First-principles data

Formula	Space group	Method	Result
Rh2MgCaGe2	P4mm	DFT-r2SCAN	principal component of the electric field gradient at the calcium site -2.57 ×10²¹ V/m²; electric field gradient asymmetry η at the calcium nucleus 0.00; magnitude of the Ca quadrupole coupling constant 2.54 MHz; highest zero-field quadrupole resonance frequency of the Ca nuclei 0.544 MHz; principal component of the electric field gradient at the magnesium site -0.55 ×10²¹ V/m²; electric field gradient asymmetry η at the magnesium nucleus 0.00
Sn2La4As	I-42d	DFT-r2SCAN	principal component of the electric field gradient at the arsenic site 7.86 ×10²¹ V/m²; electric field gradient asymmetry η at the arsenic nucleus 0.00; magnitude of the As quadrupole coupling constant 59.1 MHz; highest zero-field quadrupole resonance frequency of the As nuclei 29.5 MHz
Cs4AtCl3	Cmmm	r²SCAN+rVV10	principal component of the electric field gradient at the astatine site 3.46 ×10²¹ V/m²; electric field gradient asymmetry η at the astatine nucleus 0.71
C3H7ClOSn	P21/c	r²SCAN+rVV10	principal component of the electric field gradient at the tin site -23.8 ×10²¹ V/m²; electric field gradient asymmetry η at the tin nucleus 0.26; principal component of the electric field gradient at the oxygen site 13.4 ×10²¹ V/m²; electric field gradient asymmetry η at the oxygen nucleus 0.92; magnitude of the O quadrupole coupling constant 8.31 MHz; highest zero-field quadrupole resonance frequency of the O nuclei 2.23 MHz
Mg7SBr12	R-3	r²SCAN+rVV10	principal component of the electric field gradient at the sulfur site -0.51 ×10²¹ V/m²; electric field gradient asymmetry η at the sulfur nucleus 0.00; magnitude of the S quadrupole coupling constant 0.858 MHz; highest zero-field quadrupole resonance frequency of the S nuclei 0.429 MHz
GaSc4AsTe2	P2/m	DFT-r2SCAN	principal component of the electric field gradient at the gallium site 3.95 ×10²¹ V/m²; electric field gradient asymmetry η at the gallium nucleus 0.36; magnitude of the Ga quadrupole coupling constant 16.3 MHz; highest zero-field quadrupole resonance frequency of the Ga nuclei 8.34 MHz; principal component of the electric field gradient at the arsenic site -0.55 ×10²¹ V/m²; electric field gradient asymmetry η at the arsenic nucleus 0.08
Al3Ag2NiZr2Hf	Amm2	DFT-r2SCAN	principal component of the electric field gradient at the silver site -8.35 ×10²¹ V/m²; electric field gradient asymmetry η at the silver nucleus 0.21
Zr2Ni9Zn	P4/mmm	DFT-r2SCAN	principal component of the electric field gradient at the zirconium site 0.20 ×10²¹ V/m²; electric field gradient asymmetry η at the zirconium nucleus 0.00; magnitude of the Zr quadrupole coupling constant 0.863 MHz; highest zero-field quadrupole resonance frequency of the Zr nuclei 0.259 MHz; principal component of the electric field gradient at the zinc site -0.30 ×10²¹ V/m²; electric field gradient asymmetry η at the zinc nucleus 0.00
FeMoTa4	P4/mmm	DFT-r2SCAN	principal component of the electric field gradient at the molybdenum site 2.18 ×10²¹ V/m²; electric field gradient asymmetry η at the molybdenum nucleus 0.00; magnitude of the Mo quadrupole coupling constant 1.16 MHz; highest zero-field quadrupole resonance frequency of the Mo nuclei 0.348 MHz; principal component of the electric field gradient at the iron site -2.75 ×10²¹ V/m²; electric field gradient asymmetry η at the iron nucleus 0.00
CoSeS	P213	DFT-r2SCAN	principal component of the electric field gradient at the sulfur site 15.3 ×10²¹ V/m²; electric field gradient asymmetry η at the sulfur nucleus 0.00; magnitude of the S quadrupole coupling constant 25.7 MHz; highest zero-field quadrupole resonance frequency of the S nuclei 12.8 MHz
V2Ni6Cu	P42/mnm	DFT-r2SCAN	principal component of the electric field gradient at the vanadium site 0.93 ×10²¹ V/m²; electric field gradient asymmetry η at the vanadium nucleus 0.44; magnitude of the V quadrupole coupling constant 1.16 MHz; highest zero-field quadrupole resonance frequency of the V nuclei 0.245 MHz; principal component of the electric field gradient at the copper site -2.96 ×10²¹ V/m²; electric field gradient asymmetry η at the copper nucleus 0.16
Cu2TeI4	I4/m	r²SCAN+rVV10	principal component of the electric field gradient at the copper site -0.54 ×10²¹ V/m²; electric field gradient asymmetry η at the copper nucleus 0.00; magnitude of the Cu quadrupole coupling constant 2.87 MHz; highest zero-field quadrupole resonance frequency of the Cu nuclei 1.44 MHz; principal component of the electric field gradient at the tellurium site -132 ×10²¹ V/m²; electric field gradient asymmetry η at the tellurium nucleus 0.00
thomsenolite (NaCaAlF6·H2O)	-	DFT-r2SCAN	principal component of the electric field gradient at the oxygen site -13.6 ×10²¹ V/m²; electric field gradient asymmetry η at the oxygen nucleus 0.82; magnitude of the O quadrupole coupling constant 8.39 MHz; highest zero-field quadrupole resonance frequency of the O nuclei 2.29 MHz
Li2Cu2TiS4	I-42m	DFT-r2SCAN	principal component of the electric field gradient at the lithium site -0.023 ×10²¹ V/m²; electric field gradient asymmetry η at the lithium nucleus 0.44; magnitude of the Li quadrupole coupling constant 0.022 MHz; highest zero-field quadrupole resonance frequency of the Li nuclei 0.011 MHz; principal component of the electric field gradient at the copper site -1.26 ×10²¹ V/m²; electric field gradient asymmetry η at the copper nucleus 0.43
Ba3CeZrS6	R-3c	r²SCAN+rVV10	principal component of the electric field gradient at the barium site 4.64 ×10²¹ V/m²; electric field gradient asymmetry η at the barium nucleus 0.82; magnitude of the Ba quadrupole coupling constant 26.5 MHz; highest zero-field quadrupole resonance frequency of the Ba nuclei 14.6 MHz; principal component of the electric field gradient at the zirconium site -7.28 ×10²¹ V/m²; electric field gradient asymmetry η at the zirconium nucleus 0.00
GeSeS	P21/c	r²SCAN+rVV10	principal component of the electric field gradient at the sulfur site -17.5 ×10²¹ V/m²; electric field gradient asymmetry η at the sulfur nucleus 0.56; magnitude of the S quadrupole coupling constant 29.4 MHz; highest zero-field quadrupole resonance frequency of the S nuclei 15.4 MHz